formula  space group  method  result
ordered In0.2Al0.8P  I-4, #82  r2SCAN+rVV10  hole mass in the heaviest direction 0.61 mₑ; holes' distance to the next band at their edge 0.00 eV; electrons' least distance to the next band, among the states near their edge 0.55 eV; holes' least distance to the next band, among the states near their edge 0.00 eV
TiIrBi  F-43m  r2SCAN+rVV10  hole mass in the heaviest direction 0.88 mₑ; holes' distance to the next band at their edge 0.00 eV; electrons' least distance to the next band, among the states near their edge 0.38 eV; holes' least distance to the next band, among the states near their edge 0.00 eV
indium niobium oxide (InNbO3)  R-3, #148  DFT-r2SCAN  hole mass in the heaviest direction 1.54 mₑ; density-of-states mass of the holes 0.65 mₑ; holes' distance to the next band at their edge 3.00 eV; holes' least distance to the next band, among the states near their edge 2.92 eV; mean hole mass within the layers 0.43 mₑ
chalcopyrite ZnSiAs2  I-42d  r2SCAN+rVV10  hole mass in the heaviest direction 0.39 mₑ; holes' distance to the next band at their edge 0.13 eV; electrons' least distance to the next band, among the states near their edge 0.16 eV; holes' least distance to the next band, among the states near their edge 0.06 eV; distance from the electrons' edge to the other spin's 0.00 eV; distance from the holes' edge to the other spin's 0.00 eV
Tl2SeO3  C2/m  r2SCAN+rVV10  hole mass in the heaviest direction 2.02 mₑ; holes' distance to the next band at their edge 0.45 eV; electrons' least distance to the next band, among the states near their edge 0.20 eV; holes' least distance to the next band, among the states near their edge 0.22 eV; mean mass of the heavier carrier 1.21 mₑ; ratio of the heavier carrier's mean mass to the lighter one's 2.11
Li2ZrN2  P-3m1  DFT-r2SCAN  hole mass in the heaviest direction 3.07 mₑ; holes' distance to the next band at their edge 0.00 eV; electrons' least distance to the next band, among the states near their edge 2.60 eV; holes' least distance to the next band, among the states near their edge 0.00 eV
BaMgGeS4  I-4  DFT-r2SCAN  hole mass in the heaviest direction 1.87 mₑ; holes' distance to the next band at their edge 0.26 eV; least vertical distance from the electrons' band to the next, near its edge 2.08 eV; holes' least distance to the next band, among the states near their edge 0.20 eV
CuInGeSe4  I-4, #82  r2SCAN+rVV10  hole mass in the heaviest direction 0.87 mₑ; holes' distance to the next band at their edge 0.05 eV; electrons' least distance to the next band, among the states near their edge 1.04 eV; holes' least distance to the next band, among the states near their edge 0.00 eV; greatest mass of either carrier in any direction 0.87 mₑ